crystal, symmetry, system, method, remark, result
bare (110) surface of NiAl, -, "ordered monolayer of the thiol C10H5F17S (R-SH → RS* + ½ H2, R = 1H,1H,2H,2H-perfluorodecyl)", BEEF-vdW on rev-vdW-DF2 geometries, this kind of calculation missed its lab check, "surface coverage that minimizes the energy per molecule (out of 2.47, 2.89 and 3.46) 2.47 molecules/nm²"
interstitial H in amorphous Sn-Zn oxide (Sn:Zn = 1:2), -, 154-atom sample no. 5, DD-PBE0 + transition-state theory with r²SCAN prefactors, "a learned potential made the glass; the activation energy is too high, to judge by measurements on In-Ga-Zn oxides", "diffusion activation energy of the defect (charge state +1, 100–400 °C) 1.05 eV; log10 of the diffusion prefactor in cm²/s (charge +1, 100 to 400 °C) -1.4"
cubic gallium antimonide, -, "interstitial K atom, using elemental reference phases for the atomic chemical potentials", r²SCAN+rVV10 with HSE06 band edges, an unsure finite-size correction; a lower state may be missing; not checked against measurements, energy of defect formation with the Fermi level at the gap centre 1.16 eV; stable charge state q at midgap E_F 1 e
clean (001) surface of GaAs in the c(4×4)α reconstruction, -, "reaction AsH2C(CH3)3(g) → AsHC(CH3)3* + H* (dissociative adsorption; AsHC(CH3)3 goes to the Ga atom and H to the As atom) at the two atoms of one dimer (bare Ga and bare As), site: central dimer of a block, cell area: 1.28 nm²", rev-vdW-DF2//r²SCAN+rVV10, r2SCAN+rVV10 missed its lab check on barriers, activation barrier from the adsorbed state 1.20 eV; transition state energy with respect to the isolated reactants 0.29 eV; barrier for the reverse reaction 0.99 eV
wurtzite aluminum nitride, -, "C substituting for N complexed with C substituting for N, charge 0, atom: C with 4 Al at 1.94 to 2.13 Å, part of the defect", PBEsol ΔSCF on r²SCAN geometries, "such values missed their lab check; less sure, as charge may have moved towards the hole", C 1s XPS chemical shift vs. C on the N site (q = -1) 2.18 eV
one adsorbed Ni atom on the bare (100) surface of TaC, -, -, transition-state theory on rev-vdW-DF2 with r²SCAN+rVV10's prefactor, the same calculation in r2SCAN+rVV10 missed its lab check on barriers, site-to-site jump frequency per path along the easiest direction at 25 °C 1.5e+07 s⁻¹; site-to-site jump frequency per path along the easiest direction at 100 °C 1.4e+08 s⁻¹; site-to-site jump frequency per path along the easiest direction at 250 °C 1.9e+09 s⁻¹; site-to-site jump frequency per path along the easiest direction at 400 °C 8.1e+09 s⁻¹
α-cristobalite SiO2(101) surface with 4.9 single silanol groups/nm², -, "reaction Al-O-H* + InMe3 → Al-O-InMe2* + CH4 (next cycle's ligand exchange; following O-H* + AlMe3 → O-AlMe2* + CH4 and then O-AlMe2* + H2O → O-AlMe(OH)* + CH4 and then O-AlMe(OH)* + H2O → O-Al(OH)2* + CH4; the grafted Al is bonded to one O and one OH of the surface), 1.63 nm² supercell", RPBE//r²SCAN+rVV10, not checked against measurements; the reference surface relaxed to a lower form; the starting fragment isn't quite the equation's, "initial-state adsorption energy ΔE_ads (negative if energetically favourable) -0.23 eV; E_rxn (non-interacting reactants to non-interacting products) -1.63 eV; net energy change for adsorption plus surface reaction, starting from separated reactants and excluding product desorption -1.54 eV; energy cost of releasing the product molecule from the surface into the gas phase -0.09 eV"
interstitial H near the interface of orthorhombic Hf0.5Zr0.5O2(100) on amorphous Al2O3, -, "2.1 Å into the amorphous Al2O3 from interface 2, bonded to 1 O at charge +1, bonded to 1 Al at charge -1", TASK, one site in one model; one charge is only metastable; the same calculation in HSE06 missed its lab check, trap level E_t(+1/0) referenced to E_V of orthorhombic Hf0.5Zr0.5O2 5.42 eV
the reaction NO* → N* + O* on Al/Cu-terminated η2-CuAl(001) (axes b < c < a), -, -, optB88-vdW//rev-vdW-DF2, not checked against measurements, ΔE_r (each adsorbed species calculated separately) -2.60 eV
aqueous cleavage of the Sn-O bond of Sn(CH3)(OH)2-OSn(OH)2CH3 (a cluster model of a tin-oxo resist) by HF with H3O⁺, -, "3 more waters included explicitly, 1 mol dm⁻³ etchant with its components already associated, metal first takes up the new ligand", ωB97M-V/C-PCM//B3LYP-D4, "this method missed its lab check; includes the metal's uptake of water; the metal may hold too few waters; forms with a further bridge, which can be much lower, were left out", "relative Gibbs energy of the pre-reactive complex (25 °C, separated reactants as zero) -77.2 kJ mol⁻¹; relative Gibbs energy ΔG of the intermediate (bond uncleaved, incoming non-water group bound to the metal, 25 °C, separated reactants as zero) -117.5 kJ mol⁻¹; ΔG_TS2 (Sn-O breaking + H transfer, T = 25 °C, relative to the free reactants) -80.9 kJ mol⁻¹; Gibbs free energy of the product complex relative to the separated reactants at 25 °C -98.7 kJ mol⁻¹"
"amorphous-phase Al2O3 with a clean, unfunctionalized surface", -, "etch step *AlF2 + HF(g) → *AlF2-F + H (on 1 O), where F is shared with Al (HF splitting its H-F bond; once the site has reacted with 2 HF), at a site with one Al that starts bonded to F at 1.67, F at 1.75, O at 1.87, O at 1.89 and O at 1.94 Å, 1.11 nm² cell", r²SCAN+rVV10, not checked against measurements; a barrierless path may exist; a higher saddle may lie on the way; one patch of a glass that a learned potential made; other bonds change too; the molecule first splits at other atoms; the product isn't quite the equation's; the saddle covers only a later part of the step; the saddle covers only part of the step, reverse activation barrier 0.21 eV
vanadium disilicide, P6_222, "free-standing (10-11) nanofilm (thickness 0.74 nm), 16-layer slab, Si-terminated on both sides, outermost Si–Si interlayer spacing 0.60 Å before relaxation, transport along [11-2-3] at 300 K", DFT (r2SCAN), "not checked against measurements; magnetic here, unlike the bulk, perhaps spuriously; functionals differ widely on its moments", conductance per unit width in the ballistic limit (Fermi energy shifted by -0.2 eV) 2.83 G₀/nm; conductance per unit width in the ballistic limit (Fermi energy shifted by -0.1 eV) 2.44 G₀/nm; conductance per unit width in the ballistic limit (Fermi energy shifted by +0.1 eV) 2.42 G₀/nm; conductance per unit width in the ballistic limit (Fermi energy shifted by +0.2 eV) 2.60 G₀/nm